Computed values

Q: What does TM give for ScAgS2 (space group P-421m)?
A: The harmonic average of the effective mass of holes over crystal directions is 0.549 m0.